Calculated properties

Within PBE+D4, InGa$_{2}$AlO$_{6}$ in Cm, monoclinic ((001)-plane biaxial strain: +1.6%, cell clamped out of plane) (remark: doubtful) is found to have a hole mass (harmonic mean over directions) of 7.356 m_e.
Y$_{2}$Sc$_{3}$GaN$_{6}$ in Cm, monoclinic was studied in rev-vdW-DF2, where its hole mass (harmonic mean over directions) equals 0.515 m_e.